DFT-r2SCAN predicts that Ba2Mg3Zn2 [C2/m] has a dNN(Mg–Zn) of 2.86 angstrom and a dNN(Ba–Zn) of 3.50 angstrom.
r2SCAN+rVV10 gives GaInMgSe4 [I-4] a dNN(Ga–Se) of 2.42 angstrom, a dNN(Mg–Se) of 2.58 angstrom and a dNN(In–Se) of 2.60 angstrom.
DFT-r2SCAN predicts that Pr2Rh3Si [R-3m] has a dNN(Rh–Si) of 2.57 angstrom and a dNN(Pr–Rh) of 2.93 angstrom.
r2SCAN+U predicts that nickel manganite [Fdd2] has a dNN(Mn–O) of 1.92 angstrom and a dNN(Ni–O) of 1.97 angstrom.
DFT-r2SCAN gives BaNiSe2 [P4/nmm] a dNN(Ni–Se) of 2.41 angstrom and a dNN(Ba–Se) of 3.27 angstrom.
DFT-r2SCAN predicts that AgMnOSe [P4/nmm] has a dNN(Mn–O) of 2.04 angstrom, a dNN(Mn–Se) of 2.56 angstrom and a dNN(Ag–Se) of 2.68 angstrom.
DFT-r2SCAN predicts that AgCu4Ga3La2 [P-4m2] has a dNN(Cu–Ga) of 2.42 angstrom, a dNN(Cu–Ag) of 2.55 angstrom and a dNN(La–Cu) of 3.24 angstrom.
r2SCAN+rVV10 gives C17H17ClO4 [P-1] a dNN(H–O) of 1.00 angstrom, a dNN(C–H) of 1.08 angstrom, a dNN(C–O) of 1.24 angstrom, a shortest C–C distance of 1.38 angstrom and a dNN(C–Cl) of 1.75 angstrom.
DFT-r2SCAN predicts that Au9Ca3Pd2 [Immm] has a shortest Au–Au distance of 2.67 angstrom, a dNN(Pd–Au) of 2.79 angstrom, a dNN(Ca–Pd) of 2.99 angstrom and a dNN(Ca–Au) of 3.17 angstrom.
r2SCAN+rVV10 gives Ag2Br8KRe [P-1] a dNN(Re–Br) of 2.49 angstrom, a dNN(Ag–Br) of 2.65 angstrom and a dNN(K–Br) of 3.22 angstrom.
DFT-r2SCAN gives Sc3CS2 [C2/m] a dNN(Sc–C) of 2.34 angstrom and a dNN(Sc–S) of 2.52 angstrom.
r2SCAN+rVV10 predicts that AgCl5S [Imma] has a dNN(S–Cl) of 2.02 angstrom and a dNN(Ag–Cl) of 2.54 angstrom.
r2SCAN+U+rVV10 gives Br4GaIMn [P-1] a dNN(Ga–Br) of 2.34 angstrom, a dNN(Mn–Br) of 2.72 angstrom and a dNN(Mn–I) of 2.76 angstrom.
DFT-r2SCAN gives BiO6OsSc [P-31c] a dNN(Os–O) of 1.93 angstrom, a dNN(Sc–O) of 2.09 angstrom and a dNN(Bi–O) of 2.35 angstrom.
DFT-r2SCAN gives V2CrRh9 [P4/mmm] a dNN(V–Rh) of 2.64 angstrom, a shortest Rh–Rh distance of 2.66 angstrom and a dNN(Cr–Rh) of 2.67 angstrom.
r2SCAN+U predicts that LaFe2PaO8 [I-4m2] has a dNN(Fe–O) of 1.70 angstrom, a dNN(Pa–O) of 2.19 angstrom and a dNN(La–O) of 2.42 angstrom.
r2SCAN+U gives AgO12P3V2 [R-3c] a dNN(P–O) of 1.53 angstrom, a dNN(V–O) of 1.89 angstrom and a dNN(Ag–O) of 2.48 angstrom.
r2SCAN+U predicts that AgK4O12Pu3 [C2/m] has a dNN(Pu–O) of 1.86 angstrom, a dNN(Ag–O) of 2.39 angstrom and a dNN(K–O) of 2.93 angstrom.
DFT-r2SCAN predicts that Au2Ge7Ni4 [C2/m] has a dNN(Ni–Ge) of 2.37 angstrom and a dNN(Au–Ge) of 2.63 angstrom.
r2SCAN+U gives MnNbO4 [P2/c] a dNN(Mn–O) of 1.89 angstrom and a dNN(Nb–O) of 1.92 angstrom.
DFT-r2SCAN gives Ce3Na4PbS8 [R-3m] a dNN(Ce–S) of 2.81 angstrom, a dNN(Na–S) of 2.89 angstrom and a dNN(Pb–S) of 2.94 angstrom.
DFT-r2SCAN predicts that S2Se3SiY6 [C2/m] has a dNN(Y–Si) of 2.76 angstrom, a dNN(Y–S) of 2.79 angstrom and a dNN(Y–Se) of 2.92 angstrom.
r2SCAN+rVV10 predicts that Na2TlInI6 [R3] has a dNN(In–I) of 2.93 angstrom, a dNN(Na–I) of 3.13 angstrom and a dNN(Tl–I) of 3.34 angstrom.
DFT-r2SCAN gives Ge2LaMgNi2 [P-3m1] a dNN(Ni–Ge) of 2.45 angstrom, a dNN(Mg–Ni) of 2.61 angstrom and a dNN(La–Ge) of 3.16 angstrom.